First-principles data

crystal & space group & theory & calculated least direct gap with spin-orbit coupling [eV] \\
\hline
Rb3YAc2O6 & C2/m & r2SCAN & 3.54 \\